Computed values

Within PET-OMat-S (machine-learned potential), a (11-20)-oriented surface of PdNiIn3 (P3m1) (8.9-Å-thick slab) is found to have a surface energy of 0.77 J/m².

The (010) surface of orthorhombic PtSi (Pnma) (5.4 Å film) was studied in r2SCAN meta-GGA (remark: doubtful: it includes the strain energy of another functional's geometry), where its surface energy equals 1.58 J/m².

Within PBE+D3(BJ), the (110) surface of zinc-blende GaSb (F-43m) (6.6 Å film) (remark: doubtful: it includes the strain energy of another functional's geometry) is found to have a surface energy of 0.68 J/m².

Within MACE-MPA-0 (machine-learned potential), the (110) surface of Nb2RhGa (Pmmm) (6.9 Å film) is found to have a surface energy of 1.76 J/m².

A (001)-oriented surface of Hf2Ag (I4/mmm) (17.7-Å-thick slab) was studied in DFT (PBEsol), where its surface energy equals 2.97 J/m².

Within DFT (PBEsol), a (010)-oriented surface of TiSiN2O (Cc) (11.6-Å-thick slab) is found to have a surface energy of 1.60 J/m².

Within DFT (PBEsol), a (11-20)-oriented surface of B2NP (R3m) (5.8-Å-thick slab) is found to have a surface energy of 0.20 J/m².

Within SevenNet-l3i5 (machine-learned potential), a (110)-oriented surface of B2 ScAl (Pm-3m) (16.6-Å-thick slab) is found to have a surface energy of 1.06 J/m².

A (11-20)-oriented surface of CuPt-ordered Ga2PAs (11.8-Å-thick slab) was studied in MACE-MPA-0 (machine-learned potential), where its surface energy equals 0.63 J/m².

A (100)-oriented surface of Sr2HfTiO6 (I4/m) (11.2-Å-thick slab) was studied in DFT (PBEsol), where its surface energy equals 1.19 J/m².

A (110)-oriented surface of CsCl-type HfRu (4.5-Å-thick slab) was studied in DFT (PBE) (remark: doubtful: it includes the strain energy of another functional's geometry), where its surface energy equals 2.20 J/m².

Within PET-MAD-S 1.6 (machine-learned potential), a (010)-oriented surface of Sb4SeTe5 (C2/m) (4.2-Å-thick slab) is found to have a surface energy of 0.15 J/m².

As measured, CeO2 (Fm-3m) has a mean surface energy of 0.86 J/m² (surface enthalpy, hydrated surface, averaged over facets, calorimetry on nanoparticles). Within r2SCAN meta-GGA, a (100)-oriented surface of CeO2 (I41/amd) (8.5-Å-thick slab) is found to have a surface energy of 0.73 J/m².

A (11-20)-oriented surface of wurtzite InSb (P63mc) (7.0-Å-thick slab) was studied in PET-OMat-S+D3(BJ) (machine-learned potential), where its surface energy equals 0.50 J/m².

The (001) surface of reidite (ZrSiO4) (I41/a) (5.3 Å film) was studied in DFT-LDA (remark: doubtful: it includes the strain energy of another functional's geometry), where its surface energy equals 1.36 J/m².

A (100)-oriented surface of TiGeSi (Fdd2) (4.9-Å-thick slab) was studied in MACE-MPA-0 (machine-learned potential), where its surface energy equals 1.18 J/m².

Within WC, the (010) surface of SnS (Pnma) (6.0 Å film) (remark: doubtful: it includes the strain energy of another functional's geometry) is found to have a surface energy of 0.58 J/m².

A (11-20)-oriented surface of CaZnO2 (R-3m) (4.8-Å-thick slab) was studied in r2SCAN meta-GGA, where its surface energy equals 1.60 J/m².

A (010)-oriented surface of AgAu2 (Immm) (6.1-Å-thick slab) was studied in DFT (PBEsol), where its surface energy equals 1.20 J/m².

A (010)-oriented surface of CoCuAl2 (Pmn21) (9.4-Å-thick slab) was studied in EAM (force field), where its surface energy equals 1.35 J/m².

A (010)-oriented surface of Mn2CoNiP2 (P21/m) (3.4-Å-thick slab) was studied in revPBE (remark: doubtful: it includes the strain energy of another functional's geometry), where its surface energy equals 1.78 J/m².

A (0001)-oriented surface of Mg3P2 (P-3m1) (13.0-Å-thick slab) was studied in DFT (PBE) (remark: doubtful: it includes the strain energy of another functional's geometry), where its surface energy equals 0.66 J/m².

A (0001)-oriented surface of AuAg2 (P-3m1) (21.7-Å-thick slab) was studied in DFT (PBEsol) (remark: doubtful: it includes the strain energy of another functional's geometry), where its surface energy equals 1.08 J/m².

A (111)-oriented surface of L12 Au3Ni (6.9-Å-thick slab) was studied in PET-OMAD-S (machine-learned potential), where its surface energy equals 1.18 J/m².

Within DFT (PBE), the (0001) surface of ilmenite CdSnO3 (R-3) (15.0 Å film) (remark: doubtful: it includes the strain energy of another functional's geometry) is found to have a surface energy of 0.63 J/m².

A (001)-oriented surface of NaBiO2 (C2/c) (9.6-Å-thick slab) was studied in DFT (PBEsol) (remark: doubtful: it includes the strain energy of another functional's geometry), where its surface energy equals 0.44 J/m².

Within PET-OMAD-S+D3(BJ) (machine-learned potential), the (001) surface of Ta3N5 (Cmcm) (10.2 Å film) is found to have a surface energy of 2.43 J/m².

Within PET-OMat-S (machine-learned potential), a (001)-oriented surface of CoNiSi4 (C2/m) (12.9-Å-thick slab) is found to have a surface energy of 1.59 J/m².

A (110)-oriented surface of LiRh2As (Fm-3m) (6.2-Å-thick slab) was studied in DFT-LDA (remark: doubtful: it includes the strain energy of another functional's geometry), where its surface energy equals 1.39 J/m².

A (110)-oriented surface of TiRhCoAl (P4mm) (6.4-Å-thick slab) was studied in PET-OMAD-S (machine-learned potential), where its surface energy equals 1.85 J/m².

Within r2SCAN meta-GGA, a (11-20)-oriented surface of HfOTe (P3m1) (8.8-Å-thick slab) (remark: doubtful: it includes the strain energy of another functional's geometry) is found to have a surface energy of 0.27 J/m².

Within DFT (PBEsol), the (11-20) surface of CdZnSSe (R3m) (6.1 Å film) is found to have a surface energy of 0.45 J/m².